Simulation summary

With DFT (PBEsol), we obtain for O substituting for N at the Σ13 (510)[001] symmetric tilt grain boundary in rock-salt TiN (1 solute atom per 0.91 nm²) (remark: not checked against measurements) a minimum segregation energy over all sites, relative to a substitutional site in bulk TiN (negative if bound) of -0.48 eV.